Computed values

Compound & Space group & Case & Method & Remark & Result \\
\hline
InAl3N2As2 & P3m1, No. 156 & +1% biaxial strain in the (11-20) plane & vdW-DF2 & - & N(E) within ~0.2 eV of E_F 0.093 states/eV per atom; total energy per atom referenced to zero strain 1.345 meV atom⁻¹; average in-plane stress (σ_xx + σ_yy)/2 (tensile > 0) 1.141 GPa \\
HfTaGaC (hafnium tantalum gallium carbide) & P-3m1, No. 164 & +1% biaxial strain in the (11-20) plane & DFT (r2SCAN) & - & N(E) within ~0.2 eV of E_F 0.278 states/eV per atom; total energy per atom referenced to zero strain 3.359 meV atom⁻¹; average in-plane stress (σ_xx + σ_yy)/2 (tensile > 0) 3.570 GPa \\
rhombohedral Bi & R-3m & +1.5% uniaxial strain along [1-100] & hybrid DFT (HSE06) & - & N(E) within ~0.2 eV of E_F 0.046 states/eV per atom; total energy per atom referenced to zero strain 1.313 meV atom⁻¹; uniaxial stress (tension positive) 0.762 GPa \\
SbAu3 & Pmmn, No. 59 & - & r2SCAN-L & - & N(E) within ~0.2 eV of E_F 0.364 states/eV per atom \\
Ti-W-Al compound Ti4W3Al & Pmmm, No. 47 & - & DFT (r2SCAN) & - & N(E) within ~0.2 eV of E_F 0.999 states/eV per atom \\
HfCo2Si2 & I4/mmm & - & HSE12s+SOC & - & N(E) within ~0.2 eV of E_F 0.280 states/eV per atom \\
La-Ir-Ni compound La2Ir2Ni & Immm, No. 71 & - & DFT (r2SCAN) & - & N(E) within ~0.2 eV of E_F 0.459 states/eV per atom \\
Gd3AlC & Pm-3m & -3.6% biaxial strain in the (001) plane & DFT (r2SCAN) & - & N(E) within ~0.2 eV of E_F 0.431 states/eV per atom; degree of spin polarisation around E_F -17.90 %; max. atomic spin moment m_s 7.035 μB; total energy per atom referenced to zero strain 36.66 meV atom⁻¹; average in-plane stress (σ_xx + σ_yy)/2 (tensile > 0) -7.263 GPa \\
TbRu2B2 & I4/mmm & on the lattice of TbFe2B2 & PBEsol+SOC & - & N(E) within ~0.2 eV of E_F 1.749 states/eV per atom; max. atomic spin moment m_s 5.821 μB; largest absolute orbital contribution to an atom's magnetic moment 1.260 μB \\
Fe-Ga compound Fe7Ga & I4/mmm, No. 139 & - & r2SCAN+rVV10 & - & N(E) within ~0.2 eV of E_F 0.496 states/eV per atom; degree of spin polarisation around E_F -37.43 %; max. atomic spin moment m_s 2.698 μB \\
Zr3NiAgCuAl3 & P-6, No. 174 & - & WC & - & N(E) within ~0.2 eV of E_F 0.543 states/eV per atom \\
ZrTa3Ga2 & Fmm2 & - & SOGGA & - & N(E) within ~0.2 eV of E_F 0.486 states/eV per atom \\
Lu3C & Immm & - & HISS & - & N(E) within ~0.2 eV of E_F 0.895 states/eV per atom; average Fermi velocity 2.180 10⁵ m/s; G_VRH 46.73 GPa; polycrystalline Young's modulus (Hill) 113.1 GPa; ν (Hill average) 0.210; polycrystalline longitudinal sound velocity 3.661 km/s \\
VS & Cm & - & HSE12s & doubtful: a missing or small moment may come from starting with too little spin, or none & N(E) within ~0.2 eV of E_F 0.207 states/eV per atom; average Fermi velocity 2.272 10⁵ m/s \\
Pt-Ag compound Pt3Ag5 & R-3m, No. 166 & - & HISS & doubtful & N(E) within ~0.2 eV of E_F 0.256 states/eV per atom \\
In-Al compound In5Al & C2/m, No. 12 & - & BEEF-vdW & - & N(E) within ~0.2 eV of E_F 0.420 states/eV per atom \\
NiAgTe (nickel silver telluride) & F-43m, No. 216 & - & r2SCAN+rVV10 & - & N(E) within ~0.2 eV of E_F 0.585 states/eV per atom; average Fermi velocity 5.447 10⁵ m/s; direction-averaged Drude plasma frequency 5.127 eV; product of resistivity and electron mean free path, averaged over directions 10.93 10⁻¹⁶ Ω m² \\
Ti-Mo compound TiMo & Cmm2, No. 35 & - & MS2 & - & N(E) within ~0.2 eV of E_F 1.291 states/eV per atom \\
In2Ga2N3As & Pmm2 & +3.6% biaxial strain in the (010) plane, other dimensions held & DFT (r2SCAN) & - & N(E) within ~0.2 eV of E_F 0.100 states/eV per atom; total energy per atom referenced to zero strain 33.99 meV atom⁻¹; average in-plane stress (σ_xx + σ_yy)/2 (tensile > 0) 8.801 GPa \\
ZnTi & P4/nmm & - & LAK & - & N(E) within ~0.2 eV of E_F 0.788 states/eV per atom; average Fermi velocity 2.834 10⁵ m/s \\
anti-rutile dititanium nitride & - & - & r2SCAN-L & - & N(E) within ~0.2 eV of E_F 0.489 states/eV per atom \\
Pd-Ni-Cu-Ga compound PdNiCuGa & I-4m2, No. 119 & - & DFT (r2SCAN) & - & N(E) within ~0.2 eV of E_F 0.278 states/eV per atom; average Fermi velocity 8.484 10⁵ m/s; direction-averaged Drude plasma frequency 6.657 eV; bare in-plane plasma frequency ω_p,ab 5.677 eV; intraband plasma frequency ω_p (E ∥ c) 8.276 eV; product of resistivity and electron mean free path, averaged over directions 9.875 10⁻¹⁶ Ω m² \\
ordered Ba2As0.5P0.5 & P4/mmm, No. 123 & - & DFT (r2SCAN) & - & N(E) within ~0.2 eV of E_F 0.609 states/eV per atom; direction-averaged Drude plasma frequency 2.556 eV; bare in-plane plasma frequency ω_p,ab 2.554 eV; intraband plasma frequency ω_p (E ∥ c) 2.562 eV; product of resistivity and electron mean free path, averaged over directions 32.85 10⁻¹⁶ Ω m²; basal-plane ρλ 32.39 10⁻¹⁶ Ω m² \\
La2TiNbGe2 & P-4m2 & - & r2SCAN+D3(BJ)+SOC & - & N(E) within ~0.2 eV of E_F 0.888 states/eV per atom \\
CuAu-type NbIr & - & - & N12 & - & N(E) within ~0.2 eV of E_F 0.820 states/eV per atom; average Fermi velocity 6.083 10⁵ m/s \\
khatyrkite (Al2Cu) & - & - & rMS-RPBEl & - & N(E) within ~0.2 eV of E_F 0.344 states/eV per atom \\
Cu2ZnSiO4 & I-4, No. 82 & - & MGGAC & - & N(E) within ~0.2 eV of E_F 0.548 states/eV per atom \\
MoAl & Cmmm & on the lattice of NbAl & WC+SOC & - & N(E) within ~0.2 eV of E_F 0.867 states/eV per atom; average Fermi velocity 5.385 10⁵ m/s \\
Ba-Sc-Au compound BaScAu2 & P4/mmm, No. 123 & - & LDA+SOC & - & N(E) within ~0.2 eV of E_F 0.816 states/eV per atom; average Fermi velocity 3.907 10⁵ m/s \\
Nb-V compound Nb8V & I4/mmm, No. 139 & - & hybrid DFT (HSE06) & - & N(E) within ~0.2 eV of E_F 1.169 states/eV per atom \\
Ba2LuZrO6 (barium lutetium zirconium oxide) & C2/m, No. 12 & - & hybrid DFT (HSE06) & - & N(E) within ~0.2 eV of E_F 0.793 states/eV per atom \\
C49 titanium disilicide & Cmcm, No. 63 & -2% biaxial strain in the (100) plane & AM05 & - & N(E) within ~0.2 eV of E_F 0.259 states/eV per atom; total energy per atom referenced to zero strain 9.837 meV atom⁻¹; average in-plane stress (σ_xx + σ_yy)/2 (tensile > 0) -5.801 GPa \\